Simulation summary

At the GGA-PBEsol level, substitutional silver on the indium site (AgIn) (site 2 of 3) in La2RhIn8 (space group P4/mmm, No. 123) (with 6.25% silver) shows an a-axis lattice constant of 4.666 Å, a c-axis length of 12.20 Å, an average distance from the dopant site to its 12 nearest neighbors of 3.252 Å and a ΔV/V (per-atom volumes) of -1.055 %.
At the r²SCAN+rVV10 level, a neutral Al-on-Ni antisite (site 2 of 3) in CoPtNi3Al3 (space group Pm) (24-atom cell) shows a density of electronic states g(E) within roughly 0.4 eV on either side of the Fermi level of 0.495 states/eV per atom.
According to MACE-MPA-0 (machine-learned potential), Sc5GaTe4 (space group I4/m, No. 87) has a GH of 38.28 GPa, a Young's modulus (Voigt–Reuss–Hill average) of 94.77 GPa, an elastic stiffness c11 of 122.0 GPa, an elastic stiffness c12 of 33.23 GPa, an elastic stiffness c13 of 19.57 GPa and an elastic stiffness c33 of 154.6 GPa.
According to HSE, substitutional titanium on the molybdenum site (Ti_{Mo}) in TaVMoRu (space group P4mm, No. 99) (1-in-8 replacement) has a substitutional energy of 0.6 eV.
At the GGA-PBEsol level, Nb4Pd5Pt (space group Amm2) shows a density of electronic states g(E) within roughly 0.4 eV on either side of the Fermi level of 0.723 states/eV per atom and an E_mix (ref. Nb2Pt3 and Nb2Pd3, both I4/mmm) of 7.920 meV per atom.
At the optPBE-vdW level, a film, in (110) orientation, of Cr3Pd2 (approximately 8 Å thick) shows a density of electronic states g(E) within roughly 0.2 eV on either side of the Fermi level of 0.957 states/eV per atom.
According to SCAN+rVV10, substitutional barium on the strontium site (BaSr) (next to 12 Al, 3 Ca and 1 Sr) in Sr3CaAl8 (space group R3m, No. 160) (1-in-12 replacement) (remark: doubtful: it includes the strain energy of another functional's geometry) has a substitutional energy of 0.3 eV.
At the r²SCAN+rVV10 level, substitutional indium (InTe) in tellurium (space group Pm-3m, No. 221) (1-in-64 replacement) shows a density of electronic states g(E) within roughly 0.4 eV on either side of the Fermi level of 0.558 states/eV per atom.
According to MACE-MPA-0 (machine-learned potential), substitutional antimony on the magnesium site (SbMg) in MgZnSe2 (space group I-42d, No. 122) (1-in-8 replacement) has a substitutional energy of 3.4 eV.
At the HSE level, WCo8 (space group I4/mmm) shows a density of electronic states g(E) within roughly 0.2 eV on either side of the Fermi level of 0.457 states/eV per atom, a spin polarisation near the Fermi level of -2.61 % and a maximum site-projected spin moment of 1.799 μB.
According to r²SCAN, MnRuBi2P2 (space group Pm) has a mean atomic volume of 20 Å³/atom.
According to HSE, the (010) surface of Sr3Al2Sn4 (space group C2/m) (6.8 Å film) (remark: doubtful: this k-mesh is coarse for a metal) has a work function φ of 3.3 eV.
At the r²SCAN level, the (110) surface of SrCuGe (space group I41md) (7.6 Å film) shows a γ_surf of 0.9 J/m2.
At the AM05 level, a (110) slab of Ba2Pt3 (space group Cmce, No. 64) (film thickness 7.3 Å) (remark: doubtful: it includes the strain energy of another functional's geometry) shows a γ_surf of 1.2 J/m2.
According to GGA-PBEsol, Fe3Ga (space group Cmcm, No. 63) has a calculated band gap of 0.0 eV.
At the GGA-PBEsol level, substitutional silicon on the aluminum site (SiAl) in Co3PtAl4 (space group P4/mmm, No. 123) (1-in-16 replacement) shows a density of electronic states g(E) within roughly 0.4 eV on either side of the Fermi level of 0.484 states/eV per atom.
At the GGA-PBEsol level, substitutional aluminum on the cadmium site (AlCd) (site 1 of 3) in Cd3HgZn2S6 (space group P3m1, No. 156) (1-in-12 replacement) shows a substitutional energy of -0.2 eV.
At the r²SCAN level, MnFeIrAl (space group R3m, No. 160) (remark: doubtful: the run may have ended in a false, metastable or unconverged electronic or spin state) shows a spin polarisation near the Fermi level of -25.75 %.
According to TPSS, a neutral Sn-on-S antisite (3-fold site) in a sheet of Sn2S3 (30-atom cell) (remark: doubtful) has a conduction band minimum below the vacuum level of 5.0 eV.
At the TM level, Ba3Au4In2 (space group C2/m, No. 12) shows a density of electronic states g(E) within roughly 0.4 eV on either side of the Fermi level of 0.627 states/eV per atom.
According to r²SCAN, a neutral vacant silver site (Va_{Ag}) in AgVF6 (space group R-3, No. 148) (32-atom host supercell) has a calculated maximum bandgap in the neighbourhood of the Fermi energy of 1.129 eV and a calculated highest occupied to lowest unoccupied eigenvalue gap of 0.000 eV.
According to HSE, substitutional selenium on the sulfur site (SeS) (next to 1 Ag, 2 Y and 1 Zr) in YAgZrS4 (space group Imma, No. 74) (1-in-16 replacement) has a calculated maximum bandgap in the neighbourhood of the Fermi energy of 1.438 eV and a calculated highest occupied to lowest unoccupied eigenvalue gap of 1.438 eV.
At the MACE-MPA-0 (machine-learned potential) level, Zn substituting for Cu in MnCo2CuN (space group P2/m) (1 in 6) shows a substitutional energy of -0.5 eV.
At the HSE level, a (11-20) slab of BiInF6 (space group R-3, No. 148) (film thickness 11.7 Å) shows an ionization potential (IP) of 9.5 eV.